First-principles data

r2SCAN meta-GGA gives the (101) surface of La2Sb (P4/nmm) (12.3 Å film) a work function Φ of 2.54 eV.
r2SCAN meta-GGA gives a thin (10$\bar{1}$0)-oriented layer of CaPtAl (around 12 Å in thickness, indices relative to the ordered structure's axes, outermost Ca exchanged for Mg) a work function Φ of 3.70 eV.